DFT results

formula & space group & system & functional & remark & E$_{surf}$ [J/m²] \\
\hline
RhPt3 & P4/mmm & (110) surface, 5.8 Å film & MACE-MPA-0 (machine-learned potential) & - & 2.02 \\
tetragonal Cs$_{2}$AuBr$_{7}$ & I4/mmm, tetragonal & (100) face, t$_{film}$ = 4.0 Å & r2SCAN meta-GGA & - & 0.11 \\
tetragonal Ca$_{2}$BeN$_{2}$ & I4/mmm, tetragonal & (100) face, t$_{film}$ = 5.3 Å & r2SCAN meta-GGA & - & 1.72 \\
tetragonal Pt$_{4}$In & I4/m, tetragonal & (100) face, t$_{film}$ = 6.3 Å & r2SCAN meta-GGA & - & 1.66 \\
rhombohedral SrCaNCl & R3m, rhombohedral & (11$\bar{2}$0) face, t$_{film}$ = 7.5 Å & revTPSS & doubtful: it includes the strain energy of another functional's geometry & 0.84 \\
Pb6S5Te & P2/m & (110) surface, 3.7 Å film & r2SCAN meta-GGA & - & 0.46 \\
orthorhombic SrMg$_{5}$In$_{2}$ & Immm, orthorhombic & (010) face, t$_{film}$ = 4.3 Å & PET-OMat-S (machine-learned potential) & - & 0.57 \\
La2GaTe & R-3m & (11-20) surface, 8.6 Å film & r2SCAN+SOC & doubtful: it includes the strain energy of another functional's geometry & 0.91 \\
tetragonal NbNiAl$_{2}$ & P4/mmm, tetragonal & (110) face, t$_{film}$ = 10.1 Å & HSE06 hybrid DFT & doubtful: it includes the strain energy of another functional's geometry & 1.94 \\
tetragonal Nb$_{4}$AlB & P4/mcc, tetragonal & (101) face, t$_{film}$ = 5.8 Å & vdW-DF2 & doubtful: it includes the strain energy of another functional's geometry & 2.14 \\
hexagonal LuIrAl & P$\bar{6}$2m, hexagonal & (10$\bar{1}$0) face, t$_{film}$ = 6.0 Å & HSE06 hybrid DFT & doubtful: it includes the strain energy of another functional's geometry & 1.64 \\
monoclinic Ta$_{2}$Nb$_{7}$ & C2/m, monoclinic & (010) face, t$_{film}$ = 9.3 Å & HSE06 hybrid DFT & doubtful: it includes the strain energy of another functional's geometry & 2.33 \\